Relaxed structures from a DFT study of interstitial H near the interface of amorphous HfO2 on amorphous SiO2

They can include metastable forms and reference structures, such as a clean host or a free molecule. Learned potentials proposed many of the starting structures, and made any amorphous part.

A periodic cell (HHf40O150Si35, charge +1), relaxed in r2SCAN:
226
Lattice="11 0 0 0 11 0 0 0 24.3671" pbc="T T T"
O 7.034 3.699 0.062
Si 7.986 2.378 0.183
Hf 8.042 7.354 0.168
Hf 3.319 10.779 0.213
O 1.216 3.274 0.565
O 0.816 8.74 0.575
O 7.014 1.264 0.92
Hf 4.331 7.616 0.905
O 9.305 2.804 1.071
Hf 10.602 4.614 1.16
O 6.249 8.013 1.22
O 1.642 0.286 1.257
O 9.041 8.719 1.41
Hf 10.825 10.411 1.39
O 8.72 5.829 1.492
Hf 7.268 10.094 1.486
O 3.988 0.905 1.859
O 3.446 9.294 1.863
O 9.008 0.152 1.982
Hf 2.234 2.114 2.073
O 0.655 5.873 2.289
O 4.16 3.388 2.518
O 3.445 6.715 2.471
Hf 5.653 1.965 2.692
O 0.163 1.399 2.907
O 5.835 10.803 2.925
O 7.376 3.021 2.967
O 0.203 9.142 3.007
Hf 9.24 1.89 3.107
O 9.82 4.126 3.23
Hf 7.904 4.975 3.217
Hf 1.629 7.636 3.217
O 7.54 9.141 3.306
O 1.518 3.468 3.412
Hf 9.337 8.289 3.421
Hf 3.727 10.464 3.494
O 5.982 5.51 3.632
Hf 4.011 5.095 3.671
O 2.548 1.016 3.917
Hf 0.391 4.991 4.34
O 8.35 6.67 4.337
O 8.178 0.601 4.364
O 10.921 7.107 4.413
O 2.757 8.767 4.458
O 5.364 1.702 4.627
O 2.196 5.987 4.592
Hf 6.673 10.109 4.85
Hf 1.124 1.98 4.994
O 10.003 2.328 5.172
O 4.684 10.188 5.217
O 3.887 3.893 5.319
O 9.28 9.098 5.32
O 7.649 4.424 5.443
O 6.153 8.18 5.447
O 4.484 6.297 5.573
O 0.291 0.163 5.678
Hf 6.55 6.229 5.697
O 1.282 3.879 5.829
O 10.185 5.3 6.041
Hf 9.208 0.339 6.075
Hf 4.127 8.375 6.121
Hf 9.838 7.306 6.227
Hf 4.462 2.211 6.334
O 2.437 1.643 6.611
Hf 9.088 3.618 6.574
Hf 2.766 5.163 6.584
O 7.305 10.649 6.7
O 8.055 6.796 7.065
O 0.475 8.043 7.135
O 8.388 1.83 7.158
Hf 0.835 10.085 7.226
O 2.784 9.717 7.337
O 4.894 0.567 7.527
O 3.178 7.025 7.467
O 5.931 2.892 7.59
O 9.815 10.316 7.766
O 3.435 3.696 7.937
O 5.091 8.759 7.887
O 0.014 3.046 8.016
O 1.267 5.514 8.031
O 5.838 5.769 8.065
Hf 6.777 0.981 8.219
Hf 1.842 2.252 8.49
O 8.804 4.24 8.494
O 0.91 0.461 8.693
Hf 1.681 7.418 8.794
Hf 7.798 6.034 8.948
Hf 4.02 10.346 8.929
Hf 5.125 4.01 9.232
Hf 10.836 4.635 9.229
O 9.799 6.502 9.248
Hf 4.904 7.372 9.313
O 3.344 1.287 9.498
O 0.432 8.944 9.598
O 6.097 10.454 9.587
O 8.441 1.112 9.652
O 3.192 8.496 9.666
Hf 10.11 10.803 9.733
O 6.935 7.598 9.806
O 3.803 5.789 9.923
O 5.977 2.205 10.049
O 6.88 4.63 10.194
O 1.412 3.556 10.277
O 1.085 6.279 10.504
Hf 7.995 2.915 10.559
O 9.064 9.271 10.653
O 9.856 3.714 10.899
Hf 10.412 7.676 10.886
O 4.008 3.647 11.023
Hf 7.054 9.357 10.959
O 10.848 0.915 11.145
O 5.123 8.327 11.294
O 3.888 10.587 11.259
Hf 4.213 1.67 11.375
Hf 2.615 5.077 11.438
Hf 0.294 2.63 11.88
O 8.973 6.623 11.894
Si 4.162 9.3 12.186
O 7.325 10.846 12.203
O 2.39 1.883 12.339
O 7.866 2.413 12.422
O 0.341 7.913 12.583
O 5.436 1.561 12.911
Si 7 1.18 13.039
O 1.076 4.371 12.973
O 3.553 5.952 13.001
O 7.234 8.167 12.98
O 2.909 8.697 13.016
Si 8.391 7.03 13.315
O 5.179 9.724 13.423
Si 1.859 1.441 13.834
O 0.343 1.957 13.782
O 1.953 10.869 14.023
Si 0.044 7.616 14.128
Si 6.179 8.697 14.129
O 7.702 5.835 14.162
O 9.672 4.16 14.254
O 9.434 7.78 14.314
Si 0.272 4.572 14.413
Si 4.345 6.054 14.379
Si 2.279 9.356 14.37
O 7.438 0.932 14.584
O 5.099 4.639 14.638
O 5.392 7.346 14.607
O 0.436 6.156 14.66
O 2.82 2.157 14.904
O 0.951 8.659 14.955
Si 8.431 4.75 15.129
O 7.038 9.392 15.317
O 3.367 9.303 15.576
O 7.252 3.804 15.77
O 0.727 3.902 15.816
O 3.449 6.263 15.758
Si 7.665 10.874 15.753
Si 5.641 3.894 15.975
O 4.968 2.457 16.285
O 9.207 10.906 16.27
Si 3.413 2.013 16.391
O 9.15 5.46 16.392
H 5.647 7.61 16.428
O 0.327 1.44 16.851
O 3.158 0.533 16.96
Si 3.359 9.954 17.049
O 6.815 0.298 17.059
Si 0.905 2.96 17.11
O 5.083 4.807 17.249
Si 4.131 6.105 17.204
O 5.37 7.322 17.329
O 2.514 2.949 17.368
Si 10.028 0.66 17.46
O 4.795 9.749 17.703
Si 8.963 5.704 17.964
O 2.357 9.119 18.003
O 9.163 1.811 18.236
O 7.614 6.53 18.178
Si 6.16 10.39 18.193
O 3.188 6.553 18.404
O 0.167 3.486 18.462
O 10.19 6.564 18.524
O 7.049 9.048 18.503
Si 6.52 7.546 18.625
O 10.405 10.584 18.613
O 8.716 4.335 18.763
Si 9.701 3.102 19.07
Si 2.591 7.94 19.091
O 5.942 0.238 19.519
O 1.215 7.573 19.759
Si 10.665 7.227 19.914
O 5.806 7.129 19.981
Si 9.894 10.212 20.114
O 3.62 8.444 20.241
O 9.868 8.6 20.235
O 8.398 10.755 20.387
Si 7.013 0.519 20.69
O 9.681 2.872 20.681
O 7.213 2.104 20.773
O 10.466 6.163 21.117
Si 4.693 7.584 21.107
O 10.88 10.905 21.192
Si 8.356 2.863 21.631
O 3.928 6.293 21.685
O 7.805 4.334 21.988
O 6.348 10.987 22.046
O 5.459 8.502 22.205
O 0.976 1.882 22.598
O 5.2 4.244 22.646
O 1.022 7.521 22.625
Si 0.415 0.344 22.651
Si 10.657 6.585 22.681
O 2.588 4.126 22.765
Si 3.871 5.151 22.867
O 8.532 2.051 23.036
Si 6.156 9.735 23.017
O 1.72 10.294 22.95
Si 6.688 4.643 23.14
O 9.413 7.456 23.153
Si 1.972 2.811 23.503
O 6.778 6.176 23.546
Si 1.592 8.692 23.552
O 10.776 5.336 23.709
O 3.195 8.624 23.825
O 7.521 9.345 23.79
O 10.435 0.04 23.867
O 3.113 1.801 24.065
O 3.929 5.939 24.266
O 5.269 10.249 24.285

A periodic cell (HHf40O150Si35, net moment 1 μB), relaxed in r2SCAN:
226
Lattice="11 0 0 0 11 0 0 0 24.3671" pbc="T T T"
O 7.034 3.687 0.036
Hf 8.067 7.362 0.14
Si 7.991 2.373 0.163
Hf 3.346 10.795 0.213
O 1.221 3.28 0.559
O 0.842 8.759 0.6
O 7.028 1.271 0.93
Hf 4.35 7.625 0.893
O 9.307 2.807 1.055
Hf 10.604 4.62 1.151
O 6.269 8.009 1.203
O 1.67 0.295 1.267
O 9.058 8.716 1.409
Hf 10.844 10.436 1.398
O 8.726 5.837 1.49
Hf 7.275 10.097 1.483
O 4.005 0.924 1.862
O 3.477 9.309 1.868
O 9.016 0.152 1.985
Hf 2.249 2.131 2.066
O 0.656 5.884 2.281
O 4.166 3.403 2.518
O 3.453 6.726 2.463
Hf 5.663 1.976 2.697
O 0.159 1.397 2.895
O 5.845 10.815 2.933
O 7.381 3.04 2.969
O 0.209 9.163 3.016
Hf 9.236 1.897 3.1
O 9.821 4.132 3.223
Hf 7.91 4.995 3.215
Hf 1.633 7.65 3.204
O 7.539 9.139 3.301
O 1.511 3.474 3.402
Hf 9.344 8.301 3.415
Hf 3.736 10.479 3.494
O 5.987 5.524 3.637
Hf 4.016 5.112 3.672
O 2.55 1.031 3.915
Hf 0.39 5.004 4.327
O 8.36 6.681 4.341
O 8.175 0.609 4.362
O 10.926 7.121 4.404
O 2.761 8.777 4.45
O 5.357 1.717 4.629
O 2.198 5.997 4.58
Hf 6.68 10.106 4.85
Hf 1.121 1.987 4.989
O 9.999 2.333 5.166
O 4.69 10.194 5.216
O 3.879 3.9 5.315
O 9.271 9.111 5.319
O 7.65 4.436 5.449
O 6.152 8.181 5.45
O 4.482 6.301 5.577
O 0.286 0.173 5.683
Hf 6.547 6.231 5.712
O 1.274 3.888 5.816
O 10.183 5.311 6.026
Hf 9.201 0.353 6.078
Hf 4.12 8.385 6.122
Hf 9.828 7.313 6.219
Hf 4.45 2.218 6.337
O 2.423 1.655 6.614
Hf 9.092 3.629 6.578
Hf 2.755 5.169 6.582
O 7.3 10.659 6.7
O 8.054 6.807 7.072
O 0.458 8.06 7.135
O 8.377 1.845 7.156
Hf 0.829 10.1 7.235
O 2.779 9.736 7.326
O 3.149 7.039 7.448
O 4.887 0.575 7.526
O 5.92 2.901 7.587
O 9.808 10.34 7.774
O 3.425 3.705 7.933
O 5.078 8.764 7.887
O 0.006 3.054 8.011
O 1.251 5.514 8.016
O 5.835 5.782 8.065
Hf 6.767 0.99 8.226
Hf 1.832 2.261 8.502
O 8.801 4.261 8.489
O 0.908 0.467 8.71
Hf 1.658 7.419 8.79
Hf 4.013 10.357 8.935
Hf 7.79 6.052 8.965
Hf 5.119 4.016 9.231
Hf 10.826 4.64 9.238
O 9.797 6.513 9.243
Hf 4.889 7.386 9.322
O 3.343 1.301 9.492
O 3.168 8.503 9.648
O 0.415 8.946 9.61
O 6.079 10.467 9.595
O 8.431 1.123 9.652
O 6.918 7.621 9.802
Hf 10.098 10.809 9.751
O 3.785 5.798 9.913
O 5.972 2.216 10.045
O 6.874 4.638 10.191
O 1.391 3.55 10.289
O 1.064 6.262 10.477
Hf 7.986 2.919 10.575
O 9.055 9.281 10.677
O 9.843 3.724 10.904
Hf 10.394 7.666 10.895
O 3.995 3.652 11.002
Hf 7.037 9.369 10.99
O 10.815 0.937 11.156
O 5.09 8.352 11.277
O 3.851 10.6 11.255
Hf 4.198 1.68 11.383
Hf 2.6 5.087 11.429
O 8.903 6.645 11.847
Hf 0.282 2.646 11.92
Si 4.134 9.315 12.191
O 7.322 10.877 12.199
O 2.375 1.917 12.347
O 7.864 2.428 12.436
O 0.367 7.754 12.579
O 5.43 1.577 12.901
O 0.953 4.38 13.05
O 3.502 5.931 12.963
O 7.176 8.185 12.955
O 2.88 8.694 13.003
Si 6.993 1.198 13.06
Si 8.34 7.056 13.282
O 5.154 9.752 13.412
O 0.339 1.913 13.8
Si 1.869 1.44 13.85
O 2.023 10.871 14.02
O 7.671 5.877 14.144
Si 0.017 7.588 14.134
Si 6.114 8.68 14.137
O 9.411 7.816 14.236
Si 4.255 6.075 14.385
Si 2.261 9.341 14.373
O 9.61 4.219 14.523
Si 0.223 4.584 14.533
O 5.268 7.366 14.511
O 7.424 0.946 14.6
O 5.068 4.691 14.622
O 0.38 6.17 14.791
O 2.847 2.149 14.903
O 0.881 8.708 14.9
Si 8.354 4.938 15.283
O 7.03 9.391 15.261
O 3.24 6.246 15.65
O 3.305 9.207 15.599
Si 7.649 10.847 15.74
O 0.767 3.856 15.883
O 7.192 4.003 15.929
Si 5.569 4.032 16.021
O 5.047 2.51 16.222
O 9.2 10.861 16.238
Si 3.539 1.975 16.349
O 8.951 5.839 16.49
O 0.36 1.342 16.807
O 3.516 0.469 16.868
H 5.572 7.646 16.91
Si 3.481 9.893 17.04
O 6.801 0.219 17.061
Si 0.975 2.839 17.126
O 4.805 4.837 17.222
Si 3.392 5.686 17.195
O 6.205 7.036 17.296
Si 10.042 0.594 17.422
O 2.573 2.764 17.386
O 4.925 9.462 17.615
Si 9.121 5.786 18.088
O 2.415 9.372 18.132
O 9.19 1.748 18.202
O 3.445 6.946 18.236
Si 6.217 10.243 18.188
O 0.288 3.295 18.527
O 10.538 6.448 18.491
O 8.888 4.279 18.59
O 7.2 9.044 18.636
O 10.411 10.535 18.593
Si 6.769 7.477 18.747
Si 9.765 3.023 19.031
O 8.081 6.62 18.965
Si 2.727 8.11 19.113
O 5.929 0.143 19.483
O 1.39 7.612 19.801
Si 10.848 7.207 19.889
O 5.872 7.184 20.057
Si 9.925 10.168 20.1
O 10 8.559 20.205
O 3.709 8.566 20.329
O 8.433 10.711 20.42
Si 7.008 0.44 20.646
O 9.654 2.832 20.647
O 7.193 2.031 20.741
O 10.596 6.155 21.104
Si 4.747 7.608 21.128
O 10.9 10.893 21.184
Si 8.329 2.809 21.588
O 3.925 6.321 21.673
O 7.781 4.284 21.943
O 6.333 10.934 22.014
O 5.47 8.447 22.332
Si 0.426 0.349 22.638
O 0.99 1.889 22.59
O 5.196 4.26 22.635
Si 10.695 6.591 22.665
O 1.054 7.532 22.661
O 2.59 4.145 22.763
Si 3.873 5.179 22.845
O 8.519 2.026 23.016
Si 6.172 9.726 23.037
O 1.736 10.311 22.961
Si 6.695 4.629 23.108
O 9.436 7.456 23.119
Si 1.981 2.824 23.495
O 6.83 6.154 23.534
Si 1.611 8.715 23.57
O 10.785 5.348 23.71
O 3.213 8.659 23.844
O 7.554 9.367 23.802
O 10.458 0.053 23.87
O 3.123 1.82 24.068
O 3.94 5.957 24.254
O 5.307 10.278 24.313

A periodic cell (HHf40O150Si35, net moment 1 μB), relaxed in r2SCAN:
226
Lattice="11 0 0 0 11 0 0 0 24.3671" pbc="T T T"
O 7.032 3.654 0.033
Si 8.002 2.345 0.164
Hf 8.006 7.337 0.15
Hf 3.255 10.748 0.275
O 0.76 8.638 0.464
O 1.171 3.282 0.576
O 7.055 1.216 0.91
Hf 4.29 7.587 0.947
O 9.313 2.786 1.039
Hf 10.568 4.644 1.163
O 6.214 8.001 1.203
O 1.523 0.264 1.284
Hf 10.786 10.245 1.26
O 8.677 5.8 1.428
O 9.028 8.693 1.402
Hf 7.308 10.098 1.512
O 3.949 0.863 1.876
O 3.405 9.278 1.882
O 9.108 0.148 1.996
Hf 2.245 2.143 2.097
O 0.615 5.909 2.288
O 4.254 3.333 2.428
O 3.407 6.691 2.505
Hf 5.683 1.92 2.69
O 7.402 2.978 2.945
O 5.829 10.781 2.905
O 0.263 1.763 2.985
O 0.213 9.099 2.964
Hf 9.278 1.924 3.115
O 9.807 4.144 3.201
Hf 7.864 4.957 3.18
Hf 1.626 7.6 3.303
O 7.562 9.165 3.316
O 1.907 3.716 3.382
Hf 9.349 8.29 3.466
Hf 3.678 10.476 3.535
Hf 3.894 4.968 3.627
O 5.924 5.451 3.583
O 2.531 1.047 3.928
O 8.19 0.596 4.348
Hf 0.443 4.954 4.335
O 8.293 6.667 4.259
O 10.882 7.114 4.468
O 2.737 8.809 4.502
O 5.383 1.693 4.629
O 2.208 6.042 4.673
Hf 6.67 10.151 4.852
Hf 1.083 2.105 4.985
O 9.908 2.3 5.216
O 4.679 10.225 5.231
O 3.99 3.945 5.363
O 7.618 4.428 5.396
O 6.169 8.23 5.436
O 9.281 9.079 5.356
Hf 6.536 6.261 5.595
O 4.502 6.369 5.603
O 0.281 0.226 5.662
O 1.4 3.918 5.901
Hf 9.197 0.383 6.091
O 10.193 5.28 6.071
Hf 4.15 8.411 6.151
Hf 4.481 2.224 6.346
Hf 9.872 7.296 6.281
O 2.481 1.657 6.624
Hf 9.037 3.653 6.552
Hf 2.819 5.219 6.609
O 7.296 10.685 6.705
O 8.032 6.764 7.026
O 8.384 1.856 7.207
O 0.494 8.106 7.156
Hf 0.855 10.16 7.194
O 2.793 9.742 7.371
O 3.223 7.075 7.528
O 4.905 0.595 7.557
O 5.946 2.913 7.622
O 9.843 10.357 7.778
O 5.112 8.805 7.909
O 0.036 3.07 8.033
O 3.462 3.733 7.975
O 1.283 5.58 8.037
O 5.815 5.787 8.139
Hf 6.786 1.007 8.249
Hf 1.874 2.292 8.457
O 8.81 4.269 8.495
O 0.935 0.492 8.697
Hf 1.695 7.483 8.804
Hf 7.787 6.054 8.933
Hf 4.021 10.386 8.957
Hf 10.848 4.676 9.197
O 9.801 6.558 9.207
Hf 5.133 4.042 9.262
Hf 4.911 7.408 9.327
O 3.347 1.322 9.535
O 0.443 8.985 9.65
O 6.104 10.485 9.616
O 8.457 1.125 9.685
O 3.206 8.545 9.704
Hf 10.15 10.824 9.745
O 6.951 7.632 9.808
O 3.81 5.833 9.962
O 5.99 2.231 10.085
O 6.907 4.652 10.217
O 1.428 3.605 10.28
O 1.081 6.32 10.499
Hf 8.013 2.938 10.568
O 9.083 9.298 10.672
O 9.872 3.754 10.892
Hf 10.421 7.689 10.887
Hf 7.074 9.384 10.967
O 4.013 3.683 11.06
O 10.875 0.946 11.171
O 5.145 8.36 11.322
O 3.916 10.628 11.303
Hf 4.228 1.708 11.403
Hf 2.612 5.121 11.44
Hf 0.316 2.685 11.844
O 8.977 6.623 11.873
Si 4.193 9.335 12.219
O 7.337 10.865 12.232
O 2.413 1.906 12.399
O 7.89 2.435 12.437
O 0.353 7.875 12.606
O 5.457 1.599 12.943
O 1.08 4.407 12.957
O 3.51 5.988 13.025
O 7.26 8.185 12.973
O 2.918 8.745 13.027
Si 7.018 1.208 13.054
Si 8.39 7.024 13.292
O 5.204 9.748 13.465
Si 1.788 1.399 13.828
O 0.345 2.099 13.806
O 1.584 10.816 13.821
O 7.688 5.819 14.114
Si 0.046 7.549 14.142
Si 6.206 8.694 14.136
O 9.662 4.144 14.256
O 9.438 7.734 14.316
Si 2.153 9.411 14.298
Si 0.271 4.514 14.402
Si 4.341 6.102 14.378
O 5.389 7.358 14.537
O 7.457 0.96 14.607
O 5.057 4.658 14.629
O 0.424 6.097 14.694
O 2.803 1.809 15.008
O 0.963 8.576 14.986
Si 8.42 4.758 15.1
O 7.113 9.394 15.29
O 3.225 9.638 15.497
O 7.244 3.813 15.74
Si 7.751 10.858 15.715
O 0.731 3.871 15.825
O 3.477 6.339 15.779
Si 5.638 3.919 15.945
O 9.312 10.903 16.179
O 4.987 2.47 16.251
O 9.119 5.488 16.366
Si 3.465 1.972 16.458
O 0.43 1.392 16.861
Si 3.383 10.019 17.029
O 6.982 0.225 17.1
Si 0.952 2.938 17.11
O 5.112 4.826 17.234
Si 4.152 6.119 17.219
O 3.361 0.587 17.296
O 2.562 2.984 17.341
H 5.105 8.344 17.305
Si 10.097 0.622 17.41
O 4.943 9.642 17.381
O 5.336 7.316 17.529
Si 8.985 5.672 17.945
O 2.516 9.068 17.986
O 9.228 1.77 18.183
Si 6.236 10.303 18.151
O 7.622 6.439 18.256
O 3.105 6.45 18.389
O 0.226 3.425 18.484
O 10.214 6.545 18.492
O 6.998 8.942 18.604
O 10.425 10.52 18.555
O 8.777 4.28 18.71
Si 6.524 7.414 18.753
Si 9.742 3.047 19.049
Si 2.62 7.866 19.08
O 5.884 0.157 19.447
O 1.204 7.641 19.727
Si 10.665 7.222 19.886
Si 9.886 10.19 20.058
O 5.906 6.994 20.159
O 3.707 8.338 20.191
O 9.838 8.581 20.2
O 8.382 10.744 20.277
Si 6.975 0.46 20.619
O 7.173 2.045 20.719
O 9.652 2.807 20.654
O 10.449 6.154 21.079
O 10.876 10.898 21.121
Si 4.715 7.503 21.169
Si 8.315 2.802 21.592
O 3.876 6.256 21.733
O 7.758 4.272 21.94
O 6.34 10.906 21.971
O 5.42 8.463 22.261
O 1.013 7.5 22.529
Si 0.398 0.305 22.601
O 0.948 1.848 22.602
O 5.173 4.207 22.656
Si 10.636 6.576 22.652
O 2.562 4.085 22.785
Si 3.843 5.105 22.911
O 1.706 10.259 22.908
O 8.502 2.001 23
Si 6.112 9.729 23.028
Si 6.673 4.599 23.12
O 9.389 7.45 23.127
Si 1.919 2.786 23.536
O 6.778 6.137 23.505
Si 1.593 8.646 23.479
O 10.771 5.339 23.681
O 3.172 8.579 23.836
O 7.479 9.356 23.81
O 10.379 10.954 23.766
O 3.047 1.782 24.124
O 5.192 10.302 24.228
O 3.92 5.893 24.307

A periodic cell (HHf40O150Si35, charge -1), relaxed in r2SCAN:
226
Lattice="11 0 0 0 11 0 0 0 24.3671" pbc="T T T"
O 7.025 3.681 0.062
Si 7.98 2.366 0.188
Hf 8.025 7.36 0.159
Hf 3.329 10.778 0.219
O 1.189 3.273 0.564
O 0.833 8.739 0.637
O 7.006 1.263 0.93
Hf 4.317 7.596 0.892
O 9.291 2.794 1.083
Hf 10.565 4.612 1.165
O 6.228 8.03 1.19
O 1.644 0.289 1.271
O 9.022 8.713 1.411
Hf 10.82 10.439 1.431
O 8.689 5.839 1.51
Hf 7.249 10.101 1.482
O 3.503 9.318 1.843
O 3.981 0.918 1.868
O 8.981 0.146 1.995
Hf 2.224 2.12 2.075
O 0.629 5.865 2.282
O 4.127 3.397 2.523
O 3.414 6.72 2.46
Hf 5.631 1.974 2.711
O 0.117 1.344 2.908
O 5.826 10.816 2.934
O 7.354 3.028 2.983
O 0.169 9.154 3.032
Hf 9.205 1.885 3.132
O 9.789 4.123 3.232
Hf 1.585 7.63 3.21
Hf 7.878 4.989 3.253
O 7.499 9.127 3.297
O 1.455 3.442 3.403
Hf 9.301 8.293 3.426
Hf 3.715 10.47 3.495
O 5.957 5.517 3.638
Hf 3.992 5.111 3.681
O 2.515 1.013 3.916
Hf 0.359 4.98 4.341
O 8.15 0.592 4.378
O 8.335 6.678 4.358
O 10.891 7.102 4.399
O 2.745 8.768 4.42
O 5.321 1.713 4.632
O 2.163 5.983 4.576
Hf 6.654 10.089 4.864
Hf 1.09 1.955 5.011
O 9.972 2.326 5.175
O 4.664 10.194 5.219
O 3.854 3.888 5.307
O 9.229 9.104 5.321
O 7.628 4.44 5.464
O 6.114 8.168 5.458
O 4.446 6.293 5.57
O 0.252 0.16 5.746
O 1.256 3.87 5.813
Hf 6.51 6.219 5.768
O 10.157 5.3 6.037
Hf 9.166 0.334 6.109
Hf 4.081 8.389 6.13
Hf 9.805 7.303 6.226
Hf 4.423 2.212 6.354
O 2.396 1.647 6.621
Hf 9.069 3.614 6.613
Hf 2.735 5.156 6.58
O 7.255 10.649 6.713
O 8.033 6.837 7.08
O 0.439 8.046 7.113
O 8.33 1.839 7.153
O 2.733 9.742 7.33
Hf 0.777 10.085 7.323
O 3.114 7.034 7.424
O 4.849 0.573 7.545
O 5.894 2.901 7.582
O 9.738 10.325 7.809
O 3.408 3.692 7.922
O 5.047 8.773 7.883
O 10.96 3.07 7.986
O 1.242 5.494 8.005
O 5.845 5.804 8.016
Hf 6.719 0.978 8.263
Hf 1.792 2.251 8.508
O 8.761 4.277 8.513
O 0.82 0.504 8.745
Hf 1.632 7.404 8.776
Hf 7.783 6.12 8.987
Hf 3.993 10.34 8.971
Hf 5.09 4.024 9.232
Hf 10.801 4.653 9.227
O 9.808 6.542 9.194
Hf 4.877 7.382 9.317
O 3.3 1.285 9.505
O 8.42 1.191 9.631
O 3.132 8.479 9.619
O 0.402 8.956 9.553
O 6.013 10.494 9.668
O 6.91 7.676 9.805
Hf 9.986 10.833 9.794
O 3.789 5.768 9.882
O 5.96 2.246 10.028
O 6.826 4.699 10.181
O 1.369 3.518 10.254
Hf 7.954 2.994 10.539
O 1.047 6.249 10.464
O 9.017 9.258 10.687
O 9.845 3.723 10.881
Hf 10.393 7.702 10.886
O 3.971 3.622 10.998
O 10.804 0.891 11.205
O 5.015 8.268 11.222
Hf 6.971 9.367 11.187
O 3.775 10.557 11.268
Hf 4.175 1.646 11.396
Hf 2.57 5.056 11.421
O 8.993 6.566 11.81
Hf 0.257 2.631 11.886
O 7.569 0.025 12.075
Si 4.187 9.288 12.192
O 2.386 1.908 12.405
O 7.829 2.586 12.413
O 0.425 7.859 12.544
O 5.486 1.523 12.838
O 1.012 4.359 12.936
O 7.318 8.182 12.909
Si 7.083 1.252 12.996
O 3.403 5.885 12.978
O 5.487 9.759 13.076
Si 8.386 7.005 13.236
O 3.058 8.735 13.2
O 0.313 2.024 13.814
O 1.647 10.789 13.774
Si 1.781 1.373 13.851
O 5.466 7.209 14.013
O 7.699 5.8 14.061
Si 0.1 7.539 14.089
O 9.498 7.647 14.23
O 9.665 4.182 14.339
Si 4.372 6.073 14.26
Si 6.149 8.726 14.258
Si 0.27 4.538 14.422
Si 2.198 9.43 14.402
O 7.542 1.037 14.531
O 5.011 4.591 14.546
O 0.527 6.107 14.666
O 2.772 1.807 15.03
O 0.952 8.589 14.961
O 7.513 9.427 14.972
Si 8.384 4.808 15.133
H 5.291 9.058 15.39
Si 7.808 10.87 15.611
O 7.214 3.838 15.725
O 3.65 6.484 15.687
O 3.134 9.739 15.66
O 0.735 3.878 15.827
Si 5.595 3.917 15.901
O 9.31 0.003 16.236
O 4.984 2.446 16.201
O 8.986 5.617 16.406
Si 3.465 1.988 16.478
O 6.806 0.144 16.858
O 0.437 1.436 16.903
Si 0.974 2.975 17.134
Si 4.379 6.292 17.126
O 5.032 4.799 17.159
Si 3.351 10.067 17.207
O 2.578 3.04 17.335
O 3.337 0.66 17.373
O 5.693 7.209 17.353
Si 10.113 0.663 17.464
O 4.794 9.633 17.738
Si 9.025 5.728 18.006
O 2.329 9.22 18.129
Si 6.207 10.304 18.071
O 9.242 1.778 18.279
O 3.329 6.702 18.289
O 0.25 3.458 18.512
O 10.396 6.436 18.481
O 7.128 9.049 18.517
O 7.877 6.61 18.64
Si 6.597 7.526 18.649
O 10.477 10.556 18.594
O 8.79 4.287 18.683
Si 9.766 3.088 19.079
Si 2.677 7.96 19.095
O 6.064 0.279 19.341
O 1.345 7.459 19.794
Si 10.784 7.155 19.872
O 5.872 7.201 20.061
Si 9.961 10.157 20.081
O 9.998 8.547 20.172
O 3.646 8.471 20.304
O 8.471 10.698 20.38
Si 7.063 0.454 20.581
O 9.7 2.886 20.7
O 7.254 2.037 20.768
O 10.506 6.138 21.113
Si 4.721 7.58 21.126
O 10.915 10.861 21.198
Si 8.363 2.829 21.626
O 3.935 6.273 21.678
O 6.334 10.872 21.893
O 7.781 4.292 21.98
O 5.424 8.437 22.327
O 0.967 1.864 22.607
Si 0.412 0.321 22.659
O 5.185 4.218 22.657
Si 10.634 6.583 22.67
O 0.992 7.529 22.67
O 2.57 4.117 22.76
Si 3.861 5.14 22.854
O 8.537 2.035 23.048
Si 6.152 9.73 22.989
O 1.721 10.287 22.988
Si 6.677 4.616 23.135
O 9.378 7.452 23.123
Si 1.954 2.808 23.508
O 6.78 6.143 23.56
Si 1.579 8.689 23.595
O 10.732 5.342 23.718
O 3.184 8.615 23.846
O 7.514 9.369 23.79
O 10.436 0.02 23.883
O 3.098 1.813 24.085
O 5.274 10.338 24.224
O 3.912 5.917 24.262
